Simulation summary

ThIrSb in P6̄2m by r2SCAN => formation energy -0.9 eV per atom
NdRh₂BeB in F222 by r2SCAN => formation energy -0.7 eV per atom
TlF (thallium fluoride) in Imm2 by r²SCAN+rVV10 => formation energy -1.9 eV per atom [experimental value: TlF (α): formation enthalpy -77.8 kcal/mol (298 K)]
HfMoSi in F4̄3m by PBE => formation energy -0.1 eV per atom
ThHg₂ in P6₃/mmc by r2SCAN => formation energy -0.4 eV per atom
P3N3Cl6 in R32 by r²SCAN+D4 => formation energy -0.7 eV per atom [experimental value: P4N4Cl8 (phase not stated): formation enthalpy -259.2 kcal/mol (relative to white phosphorus)]
AgO2 in Cccm by r2SCAN => formation energy 0.1 eV per atom
Rb6HgTe4 in P63mc by r²SCAN+rVV10 => formation energy -1.1 eV per atom